First-principles data

At the DFT (r2SCAN) level, Pr2(HPO3)3·H2O (P2_1/c, No. 14) shows a H–O nearest-neighbor distance of 0.98 Å, a H–P nearest-neighbor distance of 1.40 Å, a P–O nearest-neighbor distance of 1.50 Å and a Pr–O nearest-neighbor distance of 2.35 Å.

At the DFT (r2SCAN) level, Sr2Ga5Al3 (Ibam, No. 72) shows an unscreened Drude plasma energy of 4.26 eV, a lowest unscreened intraband plasma energy over electric-field directions of 2.32 eV, an energy of the lowest-lying plasmon of 12.94 eV, an opaque-surface solar absorptance α_sol of 39 %, a visible light transmittance of a 10 nm film of 15 % and a bandwidth of hyperbolic dispersion of 0.18 eV.

According to r2SCAN shifted to the HSE06 gap, BaHg2(BO3)2 (P-1) has a refractive index at 589 nm at 51° to the c axis of 1.79, an index of refraction at 589 nm along a principal axis tilted 27° from a of 1.92 and a n (λ = 589 nm, E at 26° to b) of 2.14.

According to r2SCAN+rVV10, Tl3Pb2NpTe6 (C2/m, No. 12) has a formation energy per atom of -0.56 eV/atom.